According to r2SCAN, a HfTaTc2(331) slab (Fm-3m) has a work function of 4.08 eV.